DFT results

crystal & space group & case & theory & result \\
\hline
ordered Ga$_{0.8}$Al$_{0.2}$P$_{0.4}$As$_{0.6}$ & Imm2 & - & evGW0@r2SCAN & calculated band gap 2.0 eV \\
scandium zirconium tantalum nitride (Sc$_2$ZrTaN$_4$) & P2/m & - & PET-OMat-S (machine-learned potential) & bulk elastic modulus 233 GPa \\
NiPS3 & C2/m & +2% uniaxial strain along [100] & LDA & magnetization M 0.0 μB per atom \\
ordered Ga$_{0.5}$Al$_{0.5}$N & P$\bar{3}$m1 & - & rev-vdW-DF2 & calculated band gap 2.0 eV \\